DFT results

HSEsol predicts that NaMgLa<sub>2</sub> in Pmm2 has a volume of 32.2 Å³/atom.
optB86b-vdW gives MnCoPtNi in Pmmm (+1.5% biaxial strain in the (001) plane) a net magnetic moment of 1.13 μB/atom.